Simulation summary

Compound, Space group, System, Functional, Remark, Result
first-order saddle point on the gas-phase protolysis pathway from Zn(C2H5)2 + N2H4 to Zn(NH2NH)(C2H5) + C2H6, -, singlet pathway, ωB97X-D3(BJ), -, d(Zn–C) of the breaking bond 2.24 Å; breaking-bond Zn-C MBO 0.47; d(H–N) of the breaking bond 1.31 Å; breaking-bond H-N MBO 0.39; forming Zn–N bond length 2.03 Å; Mayer bond order (MBO) of the Zn–N bond being formed 0.55
[Ru(H2O)6]²⁺ + CH2N5⁻ = [Ru(CH2N5)(H2O)5]⁺ + H2O (aqueous), -, "ligand, in any protonation state: 5-aminotetrazolate", PBE0-D3(BJ)/SMD//B3LYP-D4 with 12 explicit outer waters, the same calculation in ωB97M-V/SMD missed its lab check; the method's mean absolute error on like measurements is 2.2 log units; a structure keeps a stray imaginary mode, log K for binding at 25 °C 12.7
Ru(0001) with a terrace Cl density of 1.0 per nm², -, "etch step *Ru + *Cl → RuCl(g) (the Ru is an adatom, and takes Cl from the terrace), periodic surface cell, 1.01 nm² in area", rev-vdW-DF2//r2SCAN+rVV10, not checked against measurements; a structure isn't fully relaxed; its electronic state is in doubt; the open-shell product is less sure, desorption energy (E_des) of the gas-phase product 5.53 eV
"aqueous conversion of [Ce(C2H5NO2)(OH)(H2O)5]³⁺ (distorted dodecahedral, singlet, ligand bound by 2 carboxyl O, protonated at amine N) to [Ce(C2H5NO2)(OH)(H2O)6]³⁺ (dodecahedral, singlet, ligand bound by 1 carboxyl O, protonated at amine N)", -, "balanced by liquid water; ligand, in any protonation state: glycinate", LC-ωPBE-D3(BJ)/SMD//B3LYP-D4 with no outer waters, not checked against measurements, Gibbs energy change under standard-state conditions at 25 °C 10.3 kJ mol⁻¹
"slab model of the orthorhombic Pca21 HfO2 (110) surface (free-standing, 8 cation layers)", -, "c as the polar axis, 3 O removed from each side per 36 Å² cell, 2 F added for every O removed", r2SCAN on r2SCAN+rVV10 geometries, not checked against measurements, energy of the parent bulk crystal relative to the bulk monoclinic (P21/c) phase 61.7 meV per cation
a-In–Ga–Zn–O with cation ratio In:Ga:Zn = 5:1:3, -, "Zn atom (bonded to 4 O; 3.24 Å from the defect) at an O vacancy holding two H (charge 0; as two H on metals; the missing O was bonded to 2 In and 1 Zn; nearest metals In at 2.1 Å, In at 2.1 Å, Zn at 2.2 Å, In at 3.2 Å and Zn at 3.2 Å)", r2SCAN, not checked against measurements; a learned potential made the glass; with the core hole its sign may differ, "ΔEB(Zn 1s, initial state) with respect to the pristine-film Zn average 0.08 eV; initial-state Zn 1s core-level binding energy shift relative to the same atom in the defect-free structure -0.11 eV"
bixbyite In2O3, Ia-3, "interstitial O next to interstitial O, charge +1, spin 1/2, about C1 symmetry, nucleus: O with 1 O at 1.33 Å and 2 In at 2.23 to 2.28 Å, 1.33 Å from the atom with the most spin", DD-PBE0 on HSE06 geometries, -, isotropic hyperfine parameter a for ¹⁷O -29.9 MHz; uniaxial hyperfine constant b of the oxygen-17 nucleus (A∥ = a + 2b) -64.1 MHz; oxygen-17 quadrupole coupling constant (QCC) -14.7 MHz; Voronoi atomic spin population ρ 0.355 electrons
wurtzite GaN containing 33.3 at.% yttrium relative to total cations, -, "(0001) film, in-plane biaxial strain +2%, a single quasi-random Ga32Y16N48 configuration", PBEsol, not checked against measurements, a lattice parameter 3.465 Å; unit-cell dimension along the c axis 5.177 Å
Si(110):H (1 H per top Si), -, "etch step (*Si)(*SiH)2SiH + H2O(g) → (*Si)(*SiH)2Si(OH) + H2(g) (H2O replacing H), simulation box with 1.25 nm² in-plane area", r2SCAN+rVV10, "its k-points omit Γ, so the gap may be too wide", "calculated gap between the highest occupied and lowest unoccupied levels of the thin slab before reaction, including surface states 2.07 eV; calculated Eg of the thin slab at the TS, surface states included 2.04 eV; calculated electronic gap of the thin product slab (surface states included, no gas-phase products present) 2.07 eV"
adsorbed SiH2Cl on Si-terminated tetragonal MoSi2(112), -, -, rev-vdW-DF2, "some starts fell apart, so it may be short-lived", d_min(Si_ads-Si_surf) 2.35 Å; maximum Si-H bond length within the adsorbate 1.50 Å; adsorbate Si–Cl bond length 2.09 Å
bare TiO2 anatase (101) surface, -, "surface O atom (bonded to O and 3 Ti; 0.5 Å below the adsorbate-free surface's top heavy atom; one of 2 alike) beside reacted F2 (split into 2 × F (on Ti)), surface coverage 0.86 nm⁻²", HSE06 ΔSCF on r2SCAN+rVV10 geometries, "its lab check passed, but had no case like this; other products may be lower; less sure, as electrons probably drifted into a level that the hole pulls down", "EB(O 1s) (adsorbate-free surface E_vac = 0, calibrated to one experimental line) 538.15 eV; ΔBE(O 1s) vs. the substrate peak 2.51 eV"
amorphous InGaZnO4 of low density (4.75 g/cm³), -, "O atom (bonded to 1 In and 2 Ga; 3.22 Å from the defect) at interstitial H (charge +1; as a hydroxyl; nearest metals Zn at 2.4 Å, In at 2.5 Å, Zn at 2.6 Å, Ga at 3.3 Å and Ga at 3.7 Å)", r2SCAN, "not checked against measurements; a learned potential made the glass; without the cell's charged background, about 0.2 eV higher per unit of positive charge; with the core hole its sign may differ", "ΔEB(O 1s, initial state) with respect to the pristine-film O average -0.05 eV; initial-state O 1s core-level binding energy shift relative to the same atom in the defect-free structure 0.12 eV"
Al substituting for Si at the (110) twin boundary in MnP-type NiSi, -, "substituting on the most compressed Si site, one solute atom per 0.68 nm²", r2SCAN, not checked against measurements, E_seg vs. substitutional solute in bulk NiSi (E_seg < 0: segregation favored) -0.33 eV
a-SiO2 with an OH site density of 4.1 sites/nm², -, "reaction CoCp(CO)2 → Co(C5H5)(CO)* + CO (CoCp(CO)2 = dicarbonyl(cyclopentadienyl)cobalt), 1.45 nm² of surface per supercell", ωB97M-V//r2SCAN+rVV10, r2SCAN+rVV10 missed its lab check on barriers; one patch of a glass that a learned potential made; the slab has a lower form, ΔE‡ (from the adsorbed state) 1.93 eV; transition-state energy relative to the separated reactants 0.93 eV
gaseous GeEtCl2, -, name: dichloro(ethyl)germanium, CCSD(T)//ωB97X-D3(BJ), not checked against measurements, ionisation energy (vertical) 8.58 eV; adiabatic ionization energy 7.53 eV; electron affinity at the fixed neutral geometry 2.06 eV; adiabatic electron affinity EA_ad 2.87 eV; VDE of the anion 3.48 eV
HfCl3⁻ + OH channel of dissociative attachment to HfCl3(OH) in the gas phase, -, -, PBE0-D3(BJ)//ωB97X-D3(BJ), not checked against measurements, thermochemical threshold at 0 K 4.43 eV
five-coordinate site of α-AlF3(01-12), -, "reaction Al(CO)* + 3 F* → Al vacancy + AlF3(CO)(g) at a top Al atom (originally bonded to 5 F), periodic surface cell, 1.92 nm² in area", RPBE//r2SCAN+rVV10, not checked against measurements, etch product desorption energy 3.15 eV
reaction star-C4* → CCC* + C* on Ru/Si-terminated CsCl-type RuSi(110), -, star-C4: three bare carbon atoms around a fourth, r2SCAN+rVV10//rev-vdW-DF2, the same calculation in rev-vdW-DF2 missed its lab check, Ea from the adsorbed reactant 1.20 eV
gas-phase reaction GaCl2(NiPr2) → GaHCl2 + iPrN=CMe2, -, -, transition-state theory on r2SCAN-D4//PBE0-D3(BJ), not checked against measurements, log10[k∞(200 °C)/s⁻¹] -1.6; log10[k∞(300 °C)/s⁻¹] 1.0; log10[k∞(400 °C)/s⁻¹] 2.9
S segregated at the Σ3 (111)[1-10] symmetric tilt grain boundary in fcc Cu, -, solute concentration at the boundary of 1 atom/0.66 nm², PBEsol, only its sign in r2SCAN was checked against measurements, "solute-induced change in the work of separation per solute atom in the Rice-Wang model, lowest-energy site on either fracture surface (negative = embrittling) -1.95 eV"
V_O with added S near the a-Al2O3/a-InGaZn4O7 interface, -, "a-Al2O3 side of interface 1, d = 0.2 Å", r2SCAN, one site in one model; not checked against measurements, "S binding energy at fixed charge state q = 0 (free-atom reference, positive = bound) 4.72 eV"
splitting of cyclo[CH2CH2CH2CH2CH2CH] into cyclo[CH2CH2CH2CH2CHCH] and atomic hydrogen on silicon-terminated tetragonal WSi2(112) (all species adsorbed), -, -, rev-vdW-DF2, not checked against measurements, "reaction energy relative to isolated adsorbed species, without coadsorbate interactions 0.23 eV"
gas-phase reaction AsH2(OMe) → AsH + MeOH, -, -, PBE0-D3(BJ), not checked against measurements; the products need a change of spin, ΔH‡_298K for a single step 206.0 kJ mol⁻¹; one-step activation entropy at 298 K and 1 bar 6 J/(mol K)
Ta2Co, I4/mcm, crystal structure from r2SCAN, r2SCAN+SOC, -, "a-axis ρ₀λ figure of merit in the constant-mean-free-path approximation 13.3 ×10⁻¹⁶ Ω m²; (ρ₀λ)_c, constant mean free path 13.5 ×10⁻¹⁶ Ω m²; product of bulk resistivity and electron mean free path ρ0λ (constant λ, conductivity averaged over directions) 13.4 ×10⁻¹⁶ Ω m²"
gas-phase reaction SiF2I2 → SiF2 + I2, -, -, r2SCAN+rVV10//PBE0-D3(BJ), the same calculation in ωB97M-V missed its lab check on main-group barriers, "activation enthalpy ΔH‡ at 298 K, one step 312.6 kJ mol⁻¹"
a-In–Ga–Zn–O with cation ratio In:Ga:Zn = 3:2:1, -, "O atom (bonded to 1 In and 2 Ga at 1.83 to 2.24 Å), defect-free quenched configuration #1", HSE06 on r2SCAN geometries, such values missed their lab check; a learned potential made the glass, C_Q(¹⁷O) 4.38 MHz
CH2C(O)CHC(CH)O* → CH2C(O)CHCO* + CH* on Rh(111), -, -, harmonic transition-state theory on optB88-vdW//rev-vdW-DF2, the same calculation in rev-vdW-DF2 missed its lab check on barriers, "log10 of the forward rate coefficient in s⁻¹ at 200 °C 7.0; log10 of the forward rate coefficient in s⁻¹ at 300 °C 8.1; log10 of the forward rate coefficient in s⁻¹ at 400 °C 8.8; lg(k_rev/s⁻¹) at 300 °C, site-normalised, unit coverages 2.9"
2H-WS2, P63/mmc, "C on S's site next to a vacancy of S, 2H polytype, at the measured lattice, charge 0", r2SCAN, "such values missed their lab check, which had only other elements", "initial-state W 4f core-level binding-energy shift relative to the perfect crystal, averaged over 3 atoms 1.9 Å from the defect center -0.11 eV; initial-state S 2p core-level binding-energy shift relative to the perfect crystal, averaged over 6 atoms 3.3 Å from the defect center 0.00 eV; initial-state S 2p core-level binding-energy shift relative to the perfect crystal, averaged over 6 atoms 3.7 Å from the defect center 0.08 eV"
adsorbed gold cluster of 3 atoms on clean AlN(10-10), -, "lowest-energy structure found, unreacted with the surface", PBEsol, the same calculation in r2SCAN+rVV10 missed its lab check, energy gain per atom on clustering of isolated adatoms (positive if clustering is favorable) 0.68 eV; detachment energy of one atom to an isolated adatom 0.55 eV; energy per atom relative to the bulk metal 0.76 eV; Eb = (E_slab + n E_atom − E_cluster/slab)/n 2.97 eV
a-Al2O3 with an OH site density of 7.2 sites/nm², -, "reaction [C6H6N]* + WF6 → F* + [C6H6N]WF5 at a full inhibitor layer of aniline (bound by aniline + OH* → C6H6N* + H2O; 4.5 per nm²), less one molecule per cell,, 10 Pa gas pressure, 1.11 nm² cell", transition-state theory on rev-vdW-DF2//r2SCAN+rVV10, "not checked against measurements; from a constrained structure, not a true saddle; one patch of a glass that a learned potential made; the slab has a lower form; with estimated vibrations", "Arrhenius Ea of the reaction from the adsorbed state at 400 °C 1.39 eV; log10 of the first-order rate constant for reaction of the adsorbed species, in s⁻¹, at 400 °C 2.9; log10 of the reaction probability per surface collision at 400 °C -11.8"
"PtSi(011) (Si termination, axes b < a < c) with a CH3C adlayer", -, slab area 1.58 × 10⁻¹⁴ cm² per cell, optB88-vdW//rev-vdW-DF2, not checked against measurements; the surface itself rearranges; at best metastable in rev-vdW-DF2, "average formation energy per adsorbate at a coverage of 5.1 nm⁻², relative to gas-phase CH4 and H2 2.39 eV; average formation energy per adsorbate at a coverage of 8.2 nm⁻², relative to gas-phase CH4 and H2 2.51 eV"
product complex of the gas-phase reaction Si(CH3)3(NHSi(CH3)3) + HOSiH2OSiH2OH → Si(CH3)3(OSiH2OSiH2OH) + Si(CH3)3(NH2), -, singlet; path: proton relay through the neighboring OH; second reactant: a molecular model of a pair of neighbouring silanols; surface modeled: silica, ωB97X-D3(BJ), -, Si-N internuclear distance for the bond broken in going from reactants to products 4.07 Å; MBO of the Si–N bond that breaks in the reaction 0.00; H-O distance (shorter bond that the reaction breaks) 3.33 Å; H-O Mayer bond order (shorter bond that the reaction breaks) 0.00; H-O distance (longer bond that the reaction breaks) 3.39 Å; H-O Mayer bond order (longer bond that the reaction breaks) 0.00